Computed values

Within DFT (r2SCAN), La2 O3 Y1 (space group P-3m1) is found to have a Bader volume averaged over La sites of 21.7 Å3, a Bader volume averaged over Y sites of 13.3 Å3 and a Bader volume averaged over O sites of 13.0 Å3.
Within DFT (r2SCAN), Hg1 K2 O10 Si4 (space group P-1) is found to have a Bader volume averaged over K sites of 20.1 Å3, a Bader volume averaged over Hg sites of 21.9 Å3, a Bader volume averaged over Si sites of 2.8 Å3 and a Bader volume averaged over O sites of 17.7 Å3.
Ag1 In3 La3 Pt2 (space group P-62m) was studied in DFT (r2SCAN), where its Bader volume averaged over La sites equals 22.2 Å3, its Bader volume averaged over Pt sites equals 28.8 Å3, its Bader volume averaged over Ag sites equals 23.1 Å3 and its Bader volume averaged over In sites equals 24.6 Å3.
K2SbO2(PO4) (space group Pnma) was studied in DFT (r2SCAN), where its Bader volume averaged over K sites equals 20.7 Å3, its Bader volume averaged over Sb sites equals 9.0 Å3, its Bader volume averaged over P sites equals 2.9 Å3 and its Bader volume averaged over O sites equals 16.7 Å3.